Calculated properties

SiH2I2 adsorbed on bare Al(111), coverage 0.91 per nm², intact; rev-vdW-DF2; shortest adsorbate–surface I–Al distance 2.76 Å
AlI3 on the Al-terminated CuAl2(001) slab (θ phase, initial Cl adatom density 8.2 per nm²), in-plane cell area 1.46 nm²; rev-vdW-DF2 (remark: the surface itself rearranges; the layer rearranges into a higher form than its reference, and a lower one may exist); shortest I-Al distance (adsorbate I, surface Al) 2.86 Å; largest Al-I bond length inside the adsorbate 2.64 Å